ordered BaLaTe0.5S1.5 in Cm by PET-OMAD-S (machine-learned potential) => heat of formation -1.90 eV per atom
H6S2IBr in R3m by rev-vdW-DF2 => heat of formation -0.26 eV per atom
Na2HgSiSe4 in I-42m by r2SCAN+D3(BJ)-ATM => heat of formation -0.76 eV per atom
InGaBi2 in I-42d by rev-vdW-DF2 (remark: doubtful: it includes the strain energy of another functional's geometry) => heat of formation 0.07 eV per atom
Na2Ag2Br3I in P4/mmm by GGA-PBEsol => heat of formation -0.95 eV per atom
In2GaBSb2P2 in Pmm2 by r²SCAN => heat of formation 0.00 eV per atom
ZnGeO3 in C2/c by vdW-DF-cx (remark: doubtful: it includes the strain energy of another functional's geometry) => heat of formation -1.62 eV per atom
CaIr2C2 in Fddd by optB88-vdW => heat of formation 0.01 eV per atom
ScTaO4 in I4_1md by r²SCAN => heat of formation -3.46 eV per atom
Ga5InN6 in P3m1 by GGA-PBEsol => heat of formation -0.44 eV per atom
CaNbNO2 in I4cm by GGA-PBEsol => heat of formation -2.35 eV per atom
SrYAgSe3 in Cmcm by r²SCAN => heat of formation -1.75 eV per atom
Sr2GaO3H in I4mm by RPA@r2SCAN => heat of formation -2.27 eV per atom
NaBi2 in Fd-3m by MACE-MPA-0 (machine-learned potential) => heat of formation -0.12 eV per atom
AlSc2In3N6 in P3m1 by r²SCAN => heat of formation -0.85 eV per atom
MgPb7SSe7 in P3m1 by GGA-PBEsol => heat of formation -0.49 eV per atom